Simulation summary

CsRbK2Cl4 (space group P2/m, no. 10), neutral Cl self-interstitial (Cl_i), calculated in a cell of 32 atoms
functional: r2SCAN meta-GGA
net spin moment of the cell: 1 μB
largest spin moment on one atom: 0.482 μB

RbCdCrCl6 (space group P312, no. 149), Ti substitutional on Cr (Ti_Cr), substitution level 1/6
functional: DFT (PBEsol)
computed gap between filled and empty levels: 0.116 eV

Heusler FeCo2Ge (space group Fm-3m), Mg substituting for Co, 12.5% Mg
functional: DFT (PBEsol)
lattice constant a: 5.714 Å
mean distance from the doped site to its 8 nearest neighbours: 2.547 Å
change in volume per atom: 3.456 %

USbBi (space group P4/nmm, no. 129)
functional: SOGGA11
density of states within about 0.4 eV of the Fermi level: 2.199 states/eV per atom
largest spin moment on one atom: 1.946 μB

chalcopyrite CuBS2, Se substitutional on Cu (Se_Cu), substitution level 1/8
functional: SOGGA11
remark: doubtful
substitution energy: 3.67 eV

Au2Cu3InSn6 (space group R-3), neutral Cu vacancy (next to 1 Au, 1 In and 6 Sn), 24-atom cell, from the pure elements
functional: r2SCAN meta-GGA
formation energy: 0.12 eV

(010) Sc2CoSiGe surface (space group C2/m, no. 12), d_slab = 7.9 Å
functional: DFT-LDA
remark: doubtful: it includes the strain energy of another functional's geometry
surface energy: 2.24 J/m2

CsTaP2O8 (space group C2/m, no. 12), neutral Cs vacancy (V_Cs), 48-atom cell, chemical potentials of the pure elements
functional: DFT (PBEsol)
formation energy: 6.10 eV

KNaLi4Ag2I8 (space group Cm, no. 8)
functional: HSE06 hybrid DFT
computed band gap: 3.99 eV

In2Ga3N5 (space group I-4m2, no. 119), P substitutional on N (P_N) (site 2 of 3), substitution level 1/25
functional: MACE-MPA-0 (machine-learned potential)
substitution energy: 1.01 eV

(10-11) Ag7Cu2 surface (space group R-3, no. 148), d_slab = 8.3 Å
functional: HSE06 hybrid DFT
remark: doubtful: it includes the strain energy of another functional's geometry
surface energy: 0.98 J/m2

WMnPd14 (space group P4/mmm, no. 123), neutral W-on-Pd antisite defect (W_Pd) (site 4 of 5), 32-atom cell, chemical potentials of the pure elements
functional: MACE-MPA-0 (machine-learned potential)
formation energy: 0.04 eV

La5P4As, film, in (001) orientation,, ~11 Å slab cut parallel to {110} of the cubic parent structure, with Ce occupying the outermost La sites
functional: vdW-DF-cx+U
magnetic moment: 0.15 μB/atom

CaBiS2Cl (space group C2/m), (100) surface, 19.7 Å film
functional: WC
ionization potential: 5.32 eV

W3CoNiAl3 (space group P-62c)
functional: r2SCAN meta-GGA
volume: 14.4 Å³/atom

pseudobrookite-type MgTi2O5, vanadium substitutional on Mg, substitution level 1/6
functional: r2SCAN+D3(BJ)-ATM
substitution energy: 1.48 eV

(11-20) BaAgSi surface (space group P63/mmc, no. 194), d_slab = 4.4 Å
functional: HSE06 hybrid DFT
remark: doubtful: it includes the strain energy of another functional's geometry
surface energy: 0.70 J/m2

Pu2ZnGa3 (space group R-3m, no. 166)
functional: PET-OMat-S (machine-learned potential)
volume: 19.3 Å³/atom

SnGe4S4Te (space group R3m, no. 160)
functional: PET-OMAD-S (machine-learned potential)
bulk modulus: 44 GPa

Tl2ZnF4 (space group I4/mmm), (001) surface, 13.8 Å film
functional: DFT-LDA
surface energy: 0.18 J/m2

MgPt5Ag2 (space group C2/m, no. 12), neutral interstitial O atom (O_i), 32-atom cell, chemical potentials of the pure elements
functional: SevenNet-0 (machine-learned potential)
formation energy: 0.40 eV

(100) Ba2IrO4 surface (space group I4/mmm, no. 139), d_slab = 8.0 Å
functional: SCAN+rVV10
density of states within about 0.2 eV of the Fermi level: 0.621 states/eV per atom

Y2ZnAl (space group Amm2, no. 38), Li substitutional on Zn (Li_Zn), substitution level 1/6
functional: DFT (PBEsol)
density of states within about 0.4 eV of the Fermi level: 1.034 states/eV per atom

(100) BaSr3Pd surface (space group I4mm, no. 107), d_slab = 12.1 Å
functional: HSE06 hybrid DFT
computed band gap: 0.00 eV

In2BPAs2 (space group Imm2, no. 44), neutral B vacancy (V_B), calculated in a cell of 30 atoms
functional: r2SCAN+SOC
density of states within about 0.4 eV of the Fermi level: 0.305 states/eV per atom

MgCd2Te3 (space group P3m1), neutral Mg vacancy (site 1 of 2), 36-atom cell, from the pure elements
functional: r2SCAN+SOC
remark: doubtful: it includes the strain energy of another functional's geometry
formation energy: 3.96 eV

La2AgAl7 (space group P4mm, no. 99), neutral Al vacancy (V_Al) (site 4 of 5), calculated in a cell of 40 atoms
functional: DFT (PBEsol)
density of states within about 0.4 eV of the Fermi level: 0.357 states/eV per atom

moncheite (PtTe2), Fe substitutional on Pt (Fe_Pt), substitution level 1/9
functional: HSE06 hybrid DFT
substitution energy: 1.64 eV

Zr3TiAu4In8 (space group I4/mmm, no. 139)
functional: SevenNet-0 (machine-learned potential)
formation energy: -0.27 eV/atom

RhPt4Cu7 (space group P-3m1, no. 164)
functional: DFT (PBEsol)
density of states within about 0.4 eV of the Fermi level: 0.562 states/eV per atom
shear modulus (Hill average): 84.89 GPa
Young's modulus (Hill average): 225.4 GPa
elastic constant C11: 373.8 GPa
elastic constant C12: 153.1 GPa
elastic constant C13: 142.7 GPa

Lu3NiAl3Ge2 (space group P-62m, no. 189)
functional: r2SCAN meta-GGA
density of states within about 0.4 eV of the Fermi level: 0.401 states/eV per atom

BeZn2SeTe2 (space group P3m1), (11-20) surface, 6.1 Å film
functional: HSE06 hybrid DFT
computed smallest direct gap: 2.729 eV